According to HSE06-D3//r2SCAN+rVV10, OH adsorbed on amorphous Si3N4 with 4.3 F and 4.3 NH per nm² (coverage 0.86 per nm², intact) (remark: not checked against measurements; one small patch, and a learned potential made the glass; the surface is metastable, as it has a lower form; a bond of the surface opens) has a ΔE_ads (negative means binding) of -2.71 eV.
At the r2SCAN+rVV10 level, initially bare NbN(100) with 1.3 N per nm² removed and 3 F put in place of each (0.78 nm² supercell) shows a mean QTAIM (Bader) atomic charge in the starting surface, surface Nb subsequently bonded to 1 added F of 1.81 e, a mean Bader charge of surface Nb bonded to 1 added F, after modification of 2.16 e, a mean d(Nb–N) of intact back bonds, pre-modification, surface Nb receiving 1 added F of 2.190 Å and a mean bond distance from surface Nb carrying 1 added F to its back-bonded N neighbours, intact bonds, after modification of 2.236 Å.
At the r2SCAN+rVV10 level, a free-standing (100) film of 6 cation layers cut from polar orthorhombic (Pca21) HfO2 (polar axis c, with 2 NH3 taken up on each face per 25 Å² cell) (remark: not checked against measurements; the bare film is only metastable; it may have no barrier to the lower form; only metastable) shows an E_ads per NH₃ on the clean slab (negative if exothermic) of -1.080 eV.
At the harmonic transition-state theory on r2SCAN+rVV10//rev-vdW-DF2 level, the reaction AlHF* → AlF* + H* on Al-terminated Ni2Al3(10-11) (remark: the same calculation in rev-vdW-DF2 missed its lab check on barriers) shows a log10(k_f/s⁻¹) at 200 °C of 8.7, a log10(k_f/s⁻¹) at 300 °C of 9.5, a log10(k_f/s⁻¹) at 400 °C of 10.0 and a log10(k_rev/s⁻¹) at 300 °C, per site at unit coverages of 7.8.
At the HSE level, the point defect Os(Zr) in monoclinic zirconia (P2₁/c, monoclinic) (charge 0, spin 1, about C1 symmetry, nucleus: Zr with 7 O at 2.05 to 2.26 Å, 3.19 Å from the atom with the most spin) (remark: hardly checked against measurements for such a metal; the isotropic part is numerically unsure by about 3 MHz; the isotropic part lacks core polarization) shows an a_iso(⁹¹Zr) of -10.3 MHz.
At the harmonic transition-state theory on RPBE//rev-vdW-DF2 level, the reaction Ru(EtCp)2* + O* → Ru(cyclo[C(CHCH3)CHCHCHCH])(EtCp)* + OH* on Ru(10-11) (remark: an adsorbate's ring lies on the surface, and has nearly left its metal; a lower path, on which other bonds change too, may exist; the barrier may be too low, as DFT didn't follow the whole path) shows a log10(k_rev/s⁻¹) at 300 °C, per site at unit coverages of -9.6.
According to r2SCAN+rVV10, the band of the C-H stretch of CH3 bonded to Si (one mode per cell) at the reacting site after the step O-H* + HfCl4 → O-HfCl3* + HCl on (101) surface of low cristobalite (SiO₂) carrying 2.4 Me3SiO and 2.4 OH groups per nm² (1.6 nm² surface cell) (remark: one of several forms of this termination; the product may have lower forms) has an average bond length for the stretching mode of 1.093 Å and a longitudinal interatomic force constant (Cartesian IFC) of the bond of 30.3 eV/Å².
According to ωB97M-V/SMD//B3LYP-D4, the aqueous cleavage of the Mo-O bond of MoO2(OH)-OMoO2OH (a cluster model of MoO3) by HF2⁻ (3 further explicit waters, etchant at 1 mol/L, a path on which the metal first binds the new group) (remark: this method missed its lab check; includes the metal's uptake of water; the metal may hold too few waters; forms with a further bridge, which can be much lower, were left out) has a Gibbs free energy of the reactant complex relative to the separated reactants at 25 °C of -17.2 kJ/mol, a Gibbs free energy of the first intermediate (bond intact, new non-water ligand on the metal) relative to the separated reactants at 25 °C of -26.8 kJ/mol and a TS3 free energy vs. free reactants (Mo-O bond rupture, 25 °C) of -17.6 kJ/mol.